DFT results

Calculations on tetraisopropoxohafnium adsorbed on a full inhibitor layer of butanethiol (bound by BuSH → C4H9S* + ½ H2; 5.7 per nm²) on clean Ru(0001) (1.57 nm² surface unit cell, gas-phase pressure of 10 Pa) with transition-state theory on rev-vdW-DF2//r2SCAN+rVV10 (remark: not checked against measurements; with estimated vibrations) yield a log10 of the equilibrium fractional coverage by the intact molecule, ignoring reactions (250 °C) of -10.0.